DFT results

Q: What does r²SCAN give for Ba incorporated on the K sublattice (BaK) (next to 6 Cl) in K₅AuCl₄ (space group C2/m, No. 12) (1 in 25) (remark: doubtful)?
A: The cell spin magnetic moment is 0.498 μB and the largest atomic spin magnetic moment is 0.018 μB.

Task: estimate the HSE06 result for a neutral Bi-on-Ir antisite in Ir2BiO6 (space group P-31m) (27-atom cell) (remark: not the ground state).
Answer: electronic density of states near the Fermi level (within about 0.4 eV) 0.150 states/eV per atom, spin polarisation of the electronic states near the Fermi level -60.59 %, cell spin magnetic moment 6.697 μB and largest atomic spin magnetic moment 0.724 μB

Q: What does PBEsol give for a ZnHfN₂(112̄0) slab (space group P3m1, No. 156) (8.1 Å film)?
A: The specific surface energy is 1.70 J/m².

Task: estimate the r²SCAN result for the (100) surface of LuSeO3F (space group P21/m) (8.5 Å film).
Answer: conduction band minimum below the vacuum level 3.13 eV